DFT results

first transition state in the aqueous oxidation of the Ga-N bond of Ga(OH)2(H2O)-NH2 (a cluster model of GaN) by H2O2, 3 further explicit waters, etchant at 1 mol/L, multistep oxidation; at this point: Ga-O forms and 2 H transfers | ωB97M-V/SMD//B3LYP-D4 | bond order (Wiberg) of the Ga–N linkage to the departing fragment: 0.41 | charge of the central Ga in Knizia's intrinsic atomic orbital scheme: 1.30 e | q_IAO(leaving N): -0.77 e | bond order (Wiberg) of the nascent Ga–O bond: 0.35
intermediate formed during Cl⁻-induced Ga–N scission of the GaN model cluster Ga(OH)2(H2O)-NHGa(OH)2(H2O) in water, 3 further explicit waters, etchant at 1 mol/L, a path on which the metal first binds the new group; at this point: with the bond whole and a new group other than water on the metal | ωB97M-V/SMD//B3LYP-D4 | bond order (Wiberg) of the Ga–N linkage to the departing fragment: 0.52 | charge of the central Ga in Knizia's intrinsic atomic orbital scheme: 1.19 e | q_IAO(leaving N): -0.96 e | Ga–Cl Wiberg index for the newly created bond: 0.80